Simulation summary

## hydroxylated monoclinic HfO2(-111) with terminal and bridging OH densities of 2.3 and 2.3 nm⁻² respectively, band of the antisymmetric C-H stretch of CH3 bonded to In (4 modes per cell) at the reacting site after the step O-H* + InMe3 → O-InMe2* + CH4, 1.3 nm² cell
r²SCAN+rVV10 results
remark: such values missed their lab check in r2SCAN+rVV10; noisy force constants; the product may have lower forms
harmonic wavenumber (intensity-weighted mean): 3108 cm-1
anharmonic wavenumber (Morse estimate): 2980 cm-1
harmonic wavenumber with D in place of H: 2297 cm-1

## amorphous In-Ga oxide (In:Ga = 1:1), In atom (with a share of the trapped electrons; neighbours O at 2.07, 2.14, 2.15 and 2.61 Å; nearest metal Ga at 2.65 Å; 1.69 Å from the defect) at an O vacancy with one H 3.2 Å away (charge -1; as H on metal; the missing O was bonded to 1 In and 2 Ga; the metals nearest to the vacant site are In at 1.7 Å, Ga at 1.7 Å, Ga at 2.2 Å, Ga at 2.6 Å and Ga at 3.5 Å)
LAK on r²SCAN geometries results
remark: such values missed their lab check, which had only other elements; a learned potential made the glass; metals trap two of the electrons, and in HSE06 such forms are almost never as stable as charge +1; includes a lasting rearrangement of the glass
quadrupole coupling C_Q of ¹¹⁵In: -242 MHz
field-gradient asymmetry η: 0.34

## In(CH3O)Cl2···CH3OH precursor complex on the gas-phase protolysis pathway to In(CH3O)2Cl + HCl, singlet
PW6B95-D3(BJ)//ωB97X-D3(BJ) results
remark: not checked against measurements
enthalpy at 298 K relative to the separated reactants: -76.0 kJ/mol

## NO(a) → N(a) + O(a) dissociation step on the Ir(100) facet
r²SCAN+rVV10//rev-vdW-DF2 results
remark: the same calculation in rev-vdW-DF2 missed its lab check
activation barrier from the adsorbed reactant: 0.23 eV

## alpha-quartz SiO2 [P3221], Al on Si's site next to interstitial F, net spin 1 μB at charge -1 and 0 μB at charge -2
HISS + one-dimensional multiphonon theory with HSE06 coupling results
remark: it has rearranged away from the named sites; the pair isn't bound at some charges; from an extrapolated curve; other routes probably dominate; such values missed their lab check badly, and real capture can be far faster
direct multiphonon capture cross-section at 300 K (hole capture at charge -2): 4.5e-20 cm²

## 4H-SiC [P6_3mc], substitutional germanium on the silicon site next to substitutional boron on the carbon site, 4H polytype, charge 0, spin 1/2, on the hexagonal site of Si and the quasi-cubic site of C, about C1 symmetry
DD-PBE0 on HSE06 geometries results
net spin on all the B atoms: 0.29 electrons
net spin on all the C atoms: 0.52 electrons
net spin on all the Ge atoms: 0.06 electrons
net spin on all the Si atoms: 0.13 electrons

## α-Al2O3 [R-3c], substitutional nickel on the aluminum site, net spin 2 μB at charge -1 and 1 μB at charge -2
HISS results
remark: the carrier changes its orbital on the way; from an extrapolated curve; such barriers missed their lab check, and real ones can be far lower
classical capture barrier from the configuration-coordinate curves (electron capture at charge -1): 0.02 eV

## TiB2 [P6/mmm], substitutional tin on the titanium site
r2SCAN meta-GGA results
remark: not checked against measurements; may not be converged with the cell's size
solution energy (against bulk Sn and bulk Ti): 7.83 eV

## the aqueous cleavage of the Si-O bond of Si(OH)2F-OSiH3 (a cluster model of SiO2) by H3PO4, 6 further explicit waters, etchant at 1 mol/L, associative path
PBE0-D3(BJ)/SMD//B3LYP-D4 results
remark: this method missed its lab check
Gibbs energy of the product complex relative to the separated reactants (25 °C): 22.2 kJ/mol

## a-In–Ga–Zn–O with cation ratio In:Ga:Zn = 4:1:1, In atom (bonded to 6 O; 3.70 Å from the defect) at an O vacancy holding one H (charge +1; as H on metal; the missing O was bonded to 3 In; nearest metals In at 2.1 Å, In at 2.2 Å, In at 2.9 Å, In at 3.7 Å and In at 3.7 Å)
r2SCAN meta-GGA results
remark: such values missed their lab check, which had only other elements; a learned potential made the glass
quadrupole coupling C_Q of ¹¹⁵In: -92 MHz
field-gradient asymmetry η: 0.71

## hydroxylated wurtzite ZnO(0001), with 5.6 bridging OH per nm², adsorbed product of the step O-H* + InCp → O-In* + CpH, coverage 0.92 per nm²
r²SCAN on r²SCAN+rVV10 geometries results
remark: the slab has an unscreened polarization field; the product may have lower forms
shift of the vacuum level by the adsorbate (relative to the adsorbate-free surface): 0.82 eV

## reaction Al(EtCp)Cl2* → Al(EtCp)Cl* + Cl* on Al-terminated NiAl(100)
RPBE//rev-vdW-DF2 results
remark: this method puts whole depositions too far uphill; an adsorbate's ring lies on the surface, and has nearly left its metal
reaction energy (each species adsorbed separately): 0.09 eV

## W5 cluster adsorbed on clean IrO2(110), lowest form found, unreacted with the surface
DFT (PBEsol) results
remark: the same calculation in r2SCAN+rVV10 missed its lab check; rests on an intact structure that is metastable against reacting with the surface; the thin slab distorts
energy per atom relative to the bulk metal: 1.26 eV
binding energy per atom against free atoms (positive if bound): 7.88 eV
energy to split into adsorbed clusters of 3 and 2 atoms: 0.53 eV

## amorphous In-Ga oxide (In:Ga = 1:2), O atom (of a hydroxyl; neighbours Ga at 1.88 Å (which has 4 O), In at 2.21 Å (5 O); H at 0.975 Å; 0.97 Å from the defect) at interstitial H (charge -1; as a hydroxyl; nearest metals Ga at 2.4 Å, Ga at 2.5 Å, Ga at 2.8 Å, In at 2.9 Å and In at 3.2 Å)
r2SCAN meta-GGA results
remark: not checked against measurements; a learned potential made the glass; metals trap two of the electrons, and in HSE06 such forms are almost never as stable as charge +1; includes a lasting rearrangement of the glass; without the cell's charged background, about 0.2 eV higher per unit of positive charge; with the core hole its sign may differ
initial-state O 1s binding-energy shift (relative to its element's mean in the defect-free film): 0.59 eV
initial-state O 1s binding-energy shift (relative to the same atom without the defect): 0.62 eV

## monoclinic ZrO2 [P2_1/c], substitutional vanadium on the zirconium site, net spin 2 μB at charge -1 and 3 μB at charge -2
HSE06 hybrid DFT results
remark: such values missed their lab check
relaxation energy (charge -1, from the geometry of charge -2): 1.05 eV
Huang Rhys factor (charge -1, from the geometry of charge -2): 22
effective phonon energy (charge -1, along the -1/-2 configuration coordinate): 40 meV
relaxation energy (charge -2, from the geometry of charge -1): 1.08 eV
Huang Rhys factor (charge -2, from the geometry of charge -1): 25
effective phonon energy (charge -2, along the -1/-2 configuration coordinate): 38 meV

## HfZrO4 [Pc], substitutional aluminum on the zirconium site, net spin 1 μB at charge 0 and 0 μB at charge -1
HISS results
remark: the same atoms are lower as another defect; such values missed their lab check
vertical emission energy if radiative (electron capture at charge 0): 3.27 eV
vertical photoionization energy (electron release from charge -1): 6.47 eV

## a (110) superlattice of rock-salt MgO and ZnO, 2 and 1 cation planes in turn, stress-free
r²SCAN+rVV10 results
remark: not checked against measurements
energy relative to 0.667 rock-salt MgO + 0.333 wurtzite ZnO: 43.8 meV per formula unit

## AlAs [F-43m], Be on Al's site at the Al core of the perfect 60° dislocation, Burgers vector 1/2⟨110⟩, line along ⟨110⟩, glide plane (111), core structure: glide set, with a 5/7 ring and a single period, one defect per 16.1 Å of line
r2SCAN meta-GGA results
distance from Be to its nearest atom (in the bulk, charge -1): 2.31 Å
Löwdin charge of Be (in the bulk, charge -1): 1.38 e

## a-In–Ga–Zn–O with cation ratio In:Ga:Zn = 1:3:2, O atom (bonded to 2 In and 2 Zn; 3.76 Å from the defect) at interstitial H (charge -1; as a hydroxyl; nearest metals Zn at 2.6 Å, Zn at 2.7 Å, Ga at 2.7 Å, In at 2.8 Å and Ga at 2.9 Å)
HSE06 on r²SCAN geometries results
remark: such values missed their lab check; a learned potential made the glass; metals trap two of the electrons, and in HSE06 such forms are almost never as stable as charge +1
quadrupole coupling C_Q of ¹⁷O: -1.68 MHz

## bare Mo(110) slab, Ru atom (bonded to 6 C, and to 4 Mo of the surface) of intact adsorbed RuCp2, coverage 0.89 per nm²
r²SCAN on r²SCAN+rVV10 geometries results
remark: partly dissociated, with a bond stretched by over 18%
Bader charge of Ru (ground state): -0.07 e
Bader charge of Ru (with the core hole, counting its charge): -0.29 e
adsorbate's gain of Bader electrons with the core hole (which overstates the charge transfer): 1.08

## near-interfacial V_O in an amorphous La2O3/HfO2 bilayer, both layers amorphous, 4.5 Å into the amorphous La2O3 from interface 2, at a site bonded to 4 La, Fermi level at the VBM of amorphous La2O3, against O2 molecules
r2SCAN meta-GGA results
remark: one site in one model; not checked against measurements
formation energy (charge +1): 3.47 eV

## Si–N bond cleavage by aqueous H2F3⁻ in the silicon nitride cluster model Si(NHSiH3)2(NH2)-NHSiH3, 3 further explicit waters, etchant at 1 mol/L, associative path
ωB97M-V/SMD//B3LYP-D4 results
remark: this method missed its lab check; the change with temperature is unreliable; probably overstates the barrier, as another protonated group would leave first; ωB97M-V's Si-N barriers are far below those from measured etch rates
Gibbs energy barrier at 80 °C (largest rise from the reactants or any minimum reached first): 39.6 kJ/mol
log10 of the Eyring rate per bond in s⁻¹ (80 °C, 1 mol/L of etchant): 7.0

## Si(110), with one H on each top Si atom, then modified (added H: 1.6 per nm²), recoil ejection of SiH2 from the surface, kick along the outward normal to the group SiH2 as a whole, which has 2 Si-Si bonds to the surface and whose Si lies 1.30 Å below the highest atom, 1.25 nm² cell at 0 K
PBEsol on r²SCAN geometries results
remark: the same calculation in r2SCAN missed its lab check on differences between elements' cohesive energies
frozen-atom removal energy (to take neutral SiH2 far away with every atom frozen): 5.28 eV

## clean In0.5Ga0.5As(110) surface, surface As atom (bonded to In, and to 2 O of the adsorbate; 0.5 Å above the adsorbate-free surface's top heavy atom) beside reacted O3 (split into O2 (on As and Ga) and O (on As and Ga)), coverage 0.69 per nm²
r²SCAN ΔSCF on r²SCAN+rVV10 geometries results
remark: its lab check passed, but had no case like this; the alloy is an ordered stand-in; other products may be lower
core-level As 3d5/2 binding-energy shift (relative to the substrate's own line): 1.95 eV
initial-state part of the As 3d5/2 shift (relative to the substrate's own line): 1.36 eV
final-state (screening) part of the As 3d5/2 shift (relative to the substrate's own line): 0.59 eV